Simulation summary

Calculations on monoclinic MoNb2Te6 (C2/m) with r2SCAN+rVV10 yield an average of the 8 shortest interatomic distances from the Nb site of 2.902 Å.